r²SCAN's bands with HSE06's correction to the gap (without spin-orbit coupling) predicts that MgZn4InAlO8 (Pm) (temperature: 300, carriers: electrons, doping: 19) has a computed energy gap Eg of the underlying band structure of 2.95 eV.